aqueous [Mn(HO2)(H2O)5]⁺ ion, octahedral, sextet, ligand bound by 1 O, protonated at O; ligand, in any protonation state: peroxide
functional: B3LYP-D4/C-PCM with 12 explicit outer waters
dav(Mn–O_ligand): 2.140 Å
average Mn–O distance to the coordinated water molecules: 2.244 Å
H-bond count with outer waters (solute as donor): 10
number of H-bonds accepted from outer-shell waters: 6